Computed values

NH2/NH-terminated β-Si3N4(0001) with 6.0 NH2 nm⁻² and 6.0 NH nm⁻², N atom (in a molecule with no bond to the surface; bonded to 2 C and Hf; one of 3 alike) of intact adsorbed HfCp(NMe2)3, at a coverage of 0.67/nm² by PBEsol ΔSCF on r2SCAN+rVV10 geometries (remark: not checked against measurements) => core-level N 1s binding-energy shift (relative to N bonded to 2 C and Hf in gaseous HfCp(NMe2)3, a mean over 3 such atoms) -0.71 eV
monoclinic gallium oxide, Mn_Ga center, Ga octahedral site, q=+1, 3 unpaired spins, no phonon scattering by free carriers, 1E20 cm-3, average over directions by PBEsol (partly with r2SCAN force constants) + T-matrix and Boltzmann transport (remark: the same calculation in r2SCAN missed its lab check on dopants that give free carriers; the defect's scattering is probably a little low; leaves out scattering by the defect's spin or reorientation; probably a little high, from the phonon mesh) => reduction of the lattice thermal conductivity at 300 K 4.8 %, added thermal resistivity at 300 K 3.0 m K/kW
*SiI2OCH3 decomposition to *CH3O + *SiI2 over the Si-terminated (021) facet of ZrSi2 (lattice constants c < a < b) by rev-vdW-DF2 (remark: a lower path, on which other bonds change too, may exist) => O-Si distance in the transition state (breaking bond) 2.25 Å, magnitude of the transition state's imaginary frequency (rigid slab) 118 cm-1, net Bader charge on the adsorbate in the transition state -1.00 e, zero-point correction to the forward barrier -0.05 eV
Co (P63/mmc), He migration by the interstitial mechanism, ferromagnetic, in the fastest direction, along [001], under 1 bar of He, as if the solution stayed dilute and no compound formed by r2SCAN + harmonic transition-state theory on rescaled RPBE geometries and vibrations (remark: not checked against measurements; rough, as the barrier is comparable to kT; this functional tends to overestimate metals' moments) => log10 of the permeability in atoms/(m s) (100 °C) -47.7, log10 of the permeability in atoms/(m s) (400 °C) -19.2, log10 of the permeability in atoms/(m s) (800 °C) -6.0
short-circuited capacitor of tetragonal P4mm PbZr0.5Ti0.5O3(001) with TiN(001) electrodes, 16 cation planes thick, ending in (Zr,Ti)O2 below and PbO above, ordered alloy, rock-salt TiN strained to fit the film, abrupt single-domain model, polarized away from the top interface by LDA on r2SCAN+rVV10 geometries (remark: not checked against measurements; the electrode is strained by up to 5.5%; sensitive to spin; carriers spilled into the film in r2SCAN+rVV10, so barriers and fields reflect a pinned band edge, not the interface) => out-of-plane electric field in the film (negative if it opposes the polarization) -1.1 MV/cm
decomposition of HCN* to CH* and N* on the Sc/Si-terminated (010) surface of ScSi indexed with c < a < b by r2SCAN+rVV10//rev-vdW-DF2 (remark: not checked against measurements) => reaction energy (each species adsorbed separately) -0.24 eV
rs-GaN with 25 cation% Zn and 8.33 cation% W, fully relaxed Ga32Zn12W4N48 supercell, one special quasi-random structure by LDA (remark: not checked against measurements) => lattice constant a 4.232 Å
clean (2 × 1) Si(001) surface, band of the antisymmetric Ge-H stretch of GeH3 bonded to Si (one mode per cell) at the reacting site after the step GeH4(g) → GeH3* + H* (at the two atoms of one dimer (bare Si and bare Sn)), slab model with a cell area of 2.4 nm² by GGA-PBEsol (remark: not checked against measurements; the product may have lower forms; rough, from few k-points) => infrared intensity (per cell, summed over both in-plane directions) 190 km/mol